DFT results

| crystal | symmetry | system | functional | DOS within ~0.4 eV of E<sub>F</sub> [states/eV per atom] |
|---|---|---|---|---|
| Sc<sub>2</sub>TiRh<sub>5</sub>B<sub>2</sub> | P4/mbm | tantalum incorporated on the scandium sublattice (TaSc), 1-in-8 replacement | SOGGA | 0.399 |
| Ti<sub>3</sub>Se<sub>4</sub> | P6<sub>3</sub>/m | - | r2SCAN+rVV10 | 0.577 |
| Y<sub>4</sub>SiSb<sub>2</sub> | I-42d | hafnium incorporated on the yttrium sublattice (HfY), 1-in-16 replacement | r2SCAN+D3(BJ) | 0.758 |
| Y<sub>4</sub>PSe<sub>2</sub>S | P2/m | - | rVV10 | 0.386 |
| LaCu<sub>4</sub>Al<sub>8</sub> | Immm | neutral vacancy on the copper sublattice (VCu), 26 atoms/cell | DFT-LDA | 0.287 |
| HfZr<sub>2</sub>MoC<sub>4</sub> | R3m | neutral hafnium on the zirconium site (HfZr) (site 1 of 2), 32 atoms/cell | HSE06 hybrid DFT | 0.171 |
| SrCuAl2 | R-3m | Zr substituting for Sr, 1 in 8 | HSE06 hybrid DFT | 0.409 |
| Sc6Sb5Se | C2/m | - | HSE06 hybrid DFT | 0.214 |